Simulation summary

crystal; system; method; remark; reaction energy (each species adsorbed separately) [eV]
the reaction Si2H6* → 2 SiH3* on Si-terminated NiSi2(111) precovered with 5.2 CH2CHCH2 per nm²; 1.15 nm² cell; RPBE//rev-vdW-DF2; "not checked against measurements; the surface itself rearranges; the layer rearranges into a lower form than its reference; the layer has a lower arrangement that the search missed; the search may have missed a lower arrangement of the layer"; 1.08